| Crystal | Symmetry | Theory | Atomic volume [Å3/atom] |
|---|---|---|---|
| Ag2 Rh1 Se5 Si1 | P1̄ | r2SCAN+rVV10 | 22.8 |